Computed values

Formula & Symmetry & System & Functional & Remark & Result \\
\hline
monoclinic ZrO2 & - & Zr vacancy (VZr), charge -3, spin 1/2, about C1 symmetry, nucleus: Zr with 7 O at 2.06 to 2.28 Å, 4.08 Å from the atom with the most spin & HSE06 & this charge is never the stable one & e²qQ/h (⁹¹Zr) -22.4 MHz; quadrupole asymmetry parameter 0.40; local spin population from Voronoi analysis 0.007 electrons; s-orbital spin population in the atom's PAW sphere 0.002 electrons; local p-channel spin population (PAW-sphere projection) 0.001 electrons; d-orbital spin population in the atom's PAW sphere 0.003 electrons \\
ordered Hf0.5Zr0.5O2 & Pc, no. 7 & Al–vacancy defect pair (AlHf–VO), polar orthorhombic phase, Hf and Zr in alternate (001) planes, charge 0, spin 1/2, on the O site with 2 Hf and 2 Zr at a mean 2.19 Å, about C1 symmetry, nucleus: Zr with 6 O at 2.04 to 2.28 Å, 3.45 Å from the atom with the most spin & r2SCAN on HSE06 geometries & not checked against measurements & e²qQ/h (⁹¹Zr) 48.3 MHz \\